- monoclinic Ag13 Ga5 [Pm, monoclinic]: DFT-r2SCAN shortest Ag–Ga distance 2.69 Å, closest Ag–Ag contact distance 2.76 Å
- monoclinic Li1 Mo1 N3 Tc1 [P2₁/m, monoclinic]: DFT-r2SCAN shortest Tc–N distance 2.01 Å, shortest Li–N distance 2.03 Å, shortest Mo–N distance 2.05 Å
- orthorhombic Bi2 Ni1 O8 U1 [Cmmm, orthorhombic]: r2SCAN+U shortest Ni–O distance 2.03 Å, shortest U–O distance 2.06 Å, shortest Bi–O distance 2.18 Å
- triclinic Cl8 Cr1 In1 Sn2 [P1̄, triclinic]: r2SCAN+U+rVV10 shortest Cr–Cl distance 2.34 Å, shortest Sn–Cl distance 2.61 Å, shortest In–Cl distance 3.08 Å